First-principles data

At the r²SCAN on r²SCAN+rVV10 geometries level, an O atom (in C5HF6O2; bonded to C; accepting an H bond from O) of reacted hexafluoroacetylacetone (enol) (split into C5HF6O2 (on Hf) and H (on O)) on amino-functionalized (001) facet of monoclinic-phase HfO2, carrying 3.8 NH2 bridges and 3.8 OH bridges per nm² (at a coverage of 0.95/nm²) (remark: the surface is metastable, as it has a lower form; other products may be lower) shows a ground-state partial charge on O from Bader analysis of -1.18 e, a final-state Bader charge of O, including the core-hole charge of -0.71 e and a ΔN_Bader of the adsorbate (core-hole state minus ground state, overestimates charge transfer) of 0.15.
According to r²SCAN on r²SCAN+rVV10 geometries, a surface O atom (bonded to H and Si, and to Al of the adsorbate; donating an H bond to O; level with the adsorbate-free surface's top heavy atom) beside intact adsorbed AlMe3 on α-quartz SiO2(10-10) with 7.6 vicinal silanols per nm² (coverage 0.76 per nm²) has a ground-state partial charge on O from Bader analysis of -1.58 e and a final-state Bader charge of O, including the core-hole charge of -0.93 e.
According to r2SCAN, a magnesium–silicon defect pair (Mg_Al–Si_Al) in α-Al2O3 (charge 0, atom: O with 1 Si at 1.84 Å, 2 Al at 1.84 to 1.89 Å and 1 Mg at 2.11 Å, 1.8 Å from the defect) has a ground-state q_Bader(O) of -1.65 e and a Bader charge difference Δq of O (defective minus pristine crystal) of 0.02 e.